First-principles data

When cubic V$_{2}$Cd$_{2}$O$_{7}$ (Fd-3m, No. 227) is calculated with GGA-PBE (remark: doubtful), the hole mass (harmonic mean over directions) is 0.908 m_e.

When rhombohedral TiBaO$_{3}$ (-1.2% axial strain in the [1-100] direction) is calculated with GGA-PBE, the mean transverse strain is 0.492 %.